Simulation summary

According to r2SCAN, Y2OsPt3Si4 (P-4m2) (-1.2% biaxial strain in the (001) plane) has a volume of 16.7 Å³/atom.
According to HSE12s, NbBaS3 (Pm-3m, cubic) has a density of states within about 0.2 eV of the Fermi level of 0.231 states/eV per atom.
At the r2SCAN level, SnNb2Ba3O9 (P-3m1, trigonal) (+2% biaxial strain in the (10-10) plane) shows a density of states within about 0.4 eV of the Fermi level of 0.298 states/eV per atom, an energy relative to the unstrained cell of 10.05 meV/atom and a mean in-plane stress, positive in tension of 5.926 GPa.
At the HSE06 level, Zr3Se (Cmcm, orthorhombic) (+4.5% uniaxial strain along [010], other dimensions held) shows a density of states within about 0.2 eV of the Fermi level of 0.508 states/eV per atom, an energy relative to the unstrained cell of 25.57 meV/atom and a uniaxial stress, positive in tension of 8.311 GPa.
According to r2SCAN, SrAuAs (P-6m2) (+1.2% biaxial strain in the (0001) plane) has a volume of 25.4 Å³/atom.
According to SevenNet-0 (machine-learned potential), FeCoNi5 (Imm2) has a bulk modulus of 178 GPa.
At the MACE-MPA-0 (machine-learned potential) level, Ti3Ru3IrPt2Sn3 (Imm2) (+1.5% uniaxial strain along [100]) shows a volume of 16.0 Å³/atom.
At the r2SCAN level, CoNi3PbGe (P3m1) shows a magnetic moment of 0.17 μB/atom.